Calculated properties

1. TaMnP [P2<sub>1</sub>/m]: r2SCAN formation energy -0.76 eV per atom
2. Zr6NS [R32]: r2SCAN formation energy -0.94 eV per atom
3. Fr<sub>2</sub>CuMnS<sub>4</sub> [Fddd]: r²SCAN+rVV10 formation energy -0.95 eV per atom
4. Ag<sub>4</sub>Zn<sub>3</sub>Al [P4/mmm]: r2SCAN formation energy -0.02 eV per atom
5. Rb<sub>3</sub>K<sub>3</sub>CrI<sub>8</sub> [C2/m]: r²SCAN+U+rVV10 formation energy -1.44 eV per atom
6. Cu<sub>6</sub>AuGe<sub>2</sub> [P-62m]: r2SCAN formation energy 0.08 eV per atom
7. K<sub>2</sub>HgGeSe<sub>4</sub> [I-42m]: r²SCAN+rVV10 formation energy -0.84 eV per atom
8. CaMgAg<sub>4</sub>Zn<sub>2</sub> [R-3m]: r2SCAN formation energy -0.13 eV per atom
9. Sr2Ca2MnFe3O12 [Pm]: r²SCAN+U formation energy -2.29 eV per atom
10. Pd<sub>6</sub>Cu<sub>5</sub>Si [Cmmm]: r2SCAN formation energy -0.29 eV per atom
11. Li<sub>2</sub>ZrCl<sub>6</sub> [P-31c]: r²SCAN+rVV10 formation energy -2.17 eV per atom
12. SrPd2Bi [Pna21]: r2SCAN formation energy -0.68 eV per atom
13. Zr<sub>3</sub>NbRh<sub>2</sub> [P4/mmm]: r2SCAN formation energy -0.55 eV per atom
14. Mg<sub>2</sub>ScCr<sub>3</sub>S<sub>8</sub> [R-3m]: r2SCAN formation energy -1.43 eV per atom
15. Ba<sub>3</sub>ScTe<sub>2</sub>O<sub>9</sub> [P-3m1]: r2SCAN formation energy -2.42 eV per atom
16. Sc2CuGa [Fm-3m]: r2SCAN formation energy -0.50 eV per atom